Simulation summary

- BrHN2Sr4 (R-3m): PET-OMAD-S+D3(BJ) (machine-learned potential) elastic stiffness coefficient c44 28.70 GPa, Poisson's ratio ν_H in the Hill approximation 0.218, longitudinal wave speed c_L in a polycrystal 4.347 km/s, transverse wave speed c_T in a polycrystalline solid 2.610 km/s, Debye characteristic temperature from elastic data 314.0 K